## Mo [Im-3m, #229], freestanding 0.16 nm (100) film, 1-atom-thick layer
DFT (r2SCAN) results
remark: not checked against measurements; the relaxation wasn't fully converged; magnetic here, unlike the bulk, perhaps spuriously
energy per atom relative to the bulk crystal at 0 K: 4.606 eV per atom
excess energy per unit nominal surface area at 0 K: 3.71 J/m^2

## Ru [P6_3/mmc, #194], freestanding 1.22 nm (11-20) film, 9-atomic-layer-thick film
RPBE on rescaled r²SCAN geometries results
remark: not checked against measurements
energy per atom relative to the bulk crystal at 0 K: 0.442 eV per atom
excess energy per unit nominal surface area at 0 K: 3.12 J/m^2

## Rh [Fm-3m, #225], freestanding 3.04 nm (100) film, 16-atomic-layer-thick film
PBEsol on rescaled r²SCAN geometries results
remark: not checked against measurements
energy per atom relative to the bulk crystal at 0 K: 0.156 eV per atom
excess energy per unit nominal surface area at 0 K: 2.79 J/m^2

## Ag [Fm-3m], free-standing 2.04 nm diameter [110] nanowire, 55 atoms per repeat
PBEsol on rescaled r²SCAN geometries results
remark: not checked against measurements
energy per atom relative to the bulk crystal at 0 K: 0.228 eV per atom
excess energy per unit nominal surface area at 0 K: 1.11 J/m^2